First-principles data

We ran r²SCAN+D3(BJ) on a freestanding sheet of monoclinic WMoSe₃Te in C2/m (2 layers) and found that its mean electron effective mass is 0.51 m_e.
When monoclinic Pb₂CdHg₃Se₂Te₄ in Cm is calculated with PBEsol, the mean electron effective mass is 0.20 m_e.
We ran PBE+D3(BJ)+U on MgCd2Zn3S3Se3 in P31m and found that its mean electron effective mass is 0.15 m_e.
When Cd2HgZn2Se4S in Cm is calculated with PBE, the mean electron effective mass is 0.05 m_e.
When monoclinic In₃Al₂GaP₃As₃ in Cm is calculated with RPBE, the mean electron effective mass is 0.09 m_e.
When orthorhombic Hf₂TiSnO₈ in Immm is calculated with optB88-vdW, the mean electron effective mass is 0.77 m_e.
We ran PBEsol on monoclinic Sc₄GaN₅ in C2/m and found that its mean electron effective mass is 0.29 m_e.
When monoclinic SnPtS₄ in P2/m is calculated with LDA, the mean electron effective mass is 0.46 m_e.